First-principles data

Within r2SCAN meta-GGA, a Ga atom (neighbours O at 1.84, 1.85 and 1.85 Å; nearest metal Ga at 2.77 Å; 1.82 Å from the defect) at an O vacancy (charge +1; the missing O was bonded to 2 Ga and 1 Zn; nearest metals Ga at 1.6 Å, Ga at 1.8 Å, Zn at 2.0 Å, Zn at 3.1 Å and Ga at 3.7 Å) in a-InGaZnO4 at a low density of 5.24 g/cm³ (remark: not checked against measurements; a learned potential made the glass; this method's Ga and In couplings were 30 to 70% too small in two measured radicals; the isotropic part lacks core polarization; this form is never the stable one in HSE06) is found to have an isotropic ⁶⁹Ga hyperfine coupling of 598 MHz, a principal ⁶⁹Ga hyperfine value (smallest in size) of 546 MHz, a principal ⁶⁹Ga hyperfine value (middle in size) of 549 MHz and a principal ⁶⁹Ga hyperfine value (largest in size) of 698 MHz.

A Ga atom (neighbours O at 1.79, 1.81, 1.81 and 1.97 Å; nearest metal Ga at 2.84 Å; 2.7 Å from the defect) at interstitial H (charge 0; as unbonded H; nearest metals Ga at 2.4 Å, Ga at 2.7 Å, Ga at 2.8 Å, Ga at 2.9 Å and Ga at 3.0 Å) in non-crystalline Ga2O3 was studied in LAK on r2SCAN geometries (remark: a learned potential made the glass; the isotropic part lacks core polarization; this form is never the stable one in HSE06), where its isotropic ⁶⁹Ga hyperfine coupling equals -22.9 MHz, its principal ⁶⁹Ga hyperfine value (smallest in size) equals -22.4 MHz, its principal ⁶⁹Ga hyperfine value (middle in size) equals -22.7 MHz and its principal ⁶⁹Ga hyperfine value (largest in size) equals -23.7 MHz.

Within r2SCAN meta-GGA, a Ga atom (neighbours O at 1.86, 1.86 and 1.94 Å; nearest metal Ga at 3.07 Å; 1.73 Å from the defect) with the most spin in its sphere at an O vacancy (charge +1; the missing O was bonded to 2 Ga and 1 Zn; nearest metals Ga at 1.7 Å, Ga at 2.9 Å, Zn at 3.0 Å, Ga at 3.0 Å and Ga at 3.7 Å) in amorphous ternary oxide containing gallium and zinc in a mole ratio of 1 to 1 (remark: not checked against measurements; a learned potential made the glass; this method's Ga and In couplings were 30 to 70% too small in two measured radicals; the isotropic part lacks core polarization; this form is never the stable one in HSE06) is found to have an isotropic ⁶⁹Ga hyperfine coupling of 3494 MHz, a principal ⁶⁹Ga hyperfine value (smallest in size) of 3412 MHz, a principal ⁶⁹Ga hyperfine value (middle in size) of 3413 MHz and a principal ⁶⁹Ga hyperfine value (largest in size) of 3657 MHz.

A Ga atom (neighbours O at 1.83, 1.84 and 1.92 Å; H at 1.55 Å; nearest metal Ga at 3.03 Å; 1.55 Å from the defect) at an O vacancy holding one H (charge 0; as H on metal; the missing O was bonded to 3 Ga; nearest metals Ga at 1.9 Å, Ga at 1.9 Å, Ga at 2.0 Å, Ga at 3.6 Å and Zn at 3.7 Å) in amorphous ternary oxide containing gallium and zinc in a mole ratio of 5 to 1 was studied in r2SCAN meta-GGA (remark: not checked against measurements; a learned potential made the glass; this method's Ga and In couplings were 30 to 70% too small in two measured radicals; the isotropic part lacks core polarization; this form is never the stable one in HSE06), where its isotropic ⁶⁹Ga hyperfine coupling equals 202 MHz, its principal ⁶⁹Ga hyperfine value (smallest in size) equals 189 MHz, its principal ⁶⁹Ga hyperfine value (middle in size) equals 191 MHz and its principal ⁶⁹Ga hyperfine value (largest in size) equals 225 MHz.